Calculated properties

r2SCAN+rVV10 and r2SCAN predicts that S4I2O15 (P1) has a Fröhlich α (electrons) of 6.93. r2SCAN with HSE06 band edges gives Cl incorporated on the O sublattice in benitoite-type BaSi4O9 (Wyckoff 12l, (x, y, z) = (0.11, 0.44, 0.11), allowed chemical potentials minimizing the defect's ΔH_f) a formation energy E_f of the defect with charge +1 for a Fermi level at the top of the valence band of -0.77 eV. r2SCAN+rVV10 gives Cs8Br3Cl4 (C2/m) a CBM effective mass of 0.89 m₀. HSE06 + SOC predicts that conduction-band electrons in Al2AuAgO4 (P-6m2) has a thermoelectric power at 600 K and a carrier density of 1e+21 cm⁻³ of -45 uV/K. r2SCAN gives berlinite (AlPO4) a per-axis rms displacement of Al atoms from equilibrium at 0 K of 0.046 Å, a per-axis rms displacement of P atoms from equilibrium at 0 K of 0.042 Å and a per-axis rms displacement of O atoms from equilibrium at 0 K of 0.062 Å. r2SCAN with HSE06 band edges gives Cl incorporated on the O sublattice in stibiocolumbite (NbSbO4) (Wyckoff position 4a at (0.08, 0.7, 0.44), chemical potentials most favourable to the defect) (remark: further charges may be stable) a midgap formation energy of 0.87 eV. r2SCAN + SOC predicts that Al3VHf2 (R-3m) has a MCA constant of 0.83 MJ/m³ and an anisotropy energy E_ani of 0.54 meV per magnetic atom. r2SCAN + SOC gives Ir5V4Mg (P4/mmm) a MCA constant of 2.15 MJ/m³ and an anisotropy energy E_ani of 0.47 meV per magnetic atom. r2SCAN with HSE06 band edges predicts that a Ca antisite on the Zn site in ZnCa2O3 (Cmc2_1) (at the defect's most favorable μ limit) has a midgap formation energy of 0.49 eV. r2SCAN gives VTaB3 (Cmcm) a width of the hyperbolic region of 0.00 eV. r2SCAN predicts that 6H-perovskite Ir2MgBa3O9 has a magnitude of the Ir quadrupole coupling constant of 399 MHz and a highest-frequency Ir NQR line of 200 MHz. r2SCAN with HSE06 band edges gives an O interstitial in Mo4ThRb4O16 (C2/c) a (+2/+1) charge transition level above the VBM of 0.14 eV.